AsP₂Se₃Y₆ in C2/m, no. 12 / DFT (r2SCAN) / volume 23.8 Å³/atom
SrCa2PdO5 in Immm / DFT (r2SCAN) / mean Bader basin volume (Sr) 17.6 Å³ / mean Bader basin volume (Ca) 11.7 Å³ / mean Bader basin volume (Pd) 10.1 Å³ / mean Bader basin volume (O) 13.9 Å³
ordered Hf₀.₅Ti₂.₅N₂ in C2/m, no. 12 / DFT (r2SCAN) / electrons per atom (filled shells, Hf 5d) 2.4 / band centre from the Fermi level (filled shells, Hf 5d) -4.65 eV / electrons per atom (filled shells, Ti 3d) 2.7 / band centre from the Fermi level (filled shells, Ti 3d) -2.40 eV / electrons per atom (filled shells, N 2p) 4.1 / band centre from the Fermi level (filled shells, N 2p) -5.51 eV
Ca₄Pd₅Y in P4/mmm, no. 123 / DFT (r2SCAN) / mean Bader basin volume (Ca) 13.6 Å³ / mean Bader basin volume (Y) 15.1 Å³ / mean Bader basin volume (Pd) 29.2 Å³
Bi₃O₇Pd in C222₁, no. 20 / DFT (r2SCAN) / mean Bader basin volume (Bi) 16.8 Å³ / mean Bader basin volume (Pd) 11.5 Å³ / mean Bader basin volume (O) 13.2 Å³
Al₂CuIr₂ZnZr₃ in Amm2, no. 38 / DFT (r2SCAN) / states at Fermi level with spin-orbit coupling 0.42 per eV per atom / cohesive energy with spin-orbit coupling 5.44 eV/atom
Bi₂LaS₆Sr in P2₁/c, no. 14 / r²SCAN+rVV10 / bulk modulus 53 GPa
Ta3TeI4Cl3 in P3m1 / r²SCAN+rVV10 / mean Bader charge (Ta) 1.43 e / mean Bader charge (Te) -0.46 e / mean Bader charge (I) -0.49 e / mean Bader charge (Cl) -0.63 e
LaFe in R-3m / r²SCAN+rVV10 / reflectance (450 nm) 56 % / reflectance (550 nm) 58 % / reflectance (633 nm) 57 % / reflectance (650 nm) 58 %
ordered Ta₀.₅Nb₀.₅Mo in P4/mmm, no. 123 / DFT (r2SCAN) / mean interband ε2 from 800 to 2500 nm 32
Dy₄S₁₂Si₃ in P2₁/c, no. 14 / DFT (r2SCAN) / energy of formation -1.64 eV/atom
C₃₀H₂₈N₂O₄ in P1̄, no. 2 / r²SCAN+rVV10 / mean Bader charge (C) 0.21 e / mean Bader charge (H) 0.03 e / mean Bader charge (O) -1.20 e / mean Bader charge (N) -1.27 e